formula  case  theory  remark  transition-state energy (relative to the separated reactants) [eV]  activation barrier (from the adsorbed state) [eV]  shift of the transition-state energy by the inhibitor (inhibited less uninhibited surface, each at its best site) [eV]  reaction energy (from the separated reactants to the adsorbed products) [eV]  reaction energy (from the separated reactants to the separated products) [eV]
amorphous HfO₂ surface bearing 6.7 OH groups per nm²  reaction O-H* + HfCpCl3 → O-Hf(C5H5)Cl2* + HCl (HfCpCl3 = trichloro(cyclopentadienyl)hafnium) at a full inhibitor layer of butanethiol (bound by BuSH + OH* → C4H9S* + H2O; 3.3 per nm²), less one molecule per cell,, 1.19 nm² supercell  r2SCAN+rVV10  not checked against measurements; one patch of a glass that a learned potential made  -0.59  0.90  0.62  -0.77  -0.48